Simulation summary

The ligand transfer O* + POCl3 → O-POCl2* + Cl*, which hands Cl to a top In atom (originally bonded to 5 O) on pristine bixbyite In$_{2}$O$_{3}$(111) surface (1.78 nm^2 surface supercell) was studied in rev-vdW-DF2//r2SCAN+rVV10 (remark: not checked against measurements; the ligand ends on another atom), where its forward activation energy, relative to the initial state (IS) equals 0.34 eV, its transition state energy with respect to the separated reactants equals -0.52 eV, its reverse activation barrier, E$_{a}$,rev equals 2.05 eV and its highest overall barrier between any state and a later state on the energy profile equals 0.34 eV. Within PBEsol ΔSCF on r2SCAN+rVV10 geometries, a Hf atom (in C6H17HfN3; bonded to 3 N and C, and to 2 O of the surface) of the adsorbed product of the step O-Hf(NMe2)3* + O → O-Hf(NMe2)2(NMeCH2)* + OH (earlier: Hf(NMe2)4 binds at O-H and loses NMe2 as HNMe2) on monoclinic HfO$_{2}$($\bar{1}$11) hydroxylated to 2.3 bridged and 2.3 terminal OH groups/nm² (0.76 nm⁻² coverage) (remark: not checked against measurements; the product may have lower forms; less sure for a transition metal in a compound) is found to have a XPS chemical shift of Hf 4f7/2 with respect to Hf bonded to 4 N in TDMAHf vapor of 0.35 eV.